Calculated properties

We ran HSE06 on r2SCAN+rVV10 geometries on B1-phase AlN with Sr occupying 8.33% and Zr occupying 8.33% of cation sites (stress-free, one quasi-random Al40Sr4Zr4N48 cell) (remark: not checked against measurements) and found that its highest filled level relative to the wurtzite phase's (aligned at the anions) is 0.02 eV and its lowest empty level relative to the wurtzite phase's (aligned at the anions) is -0.05 eV.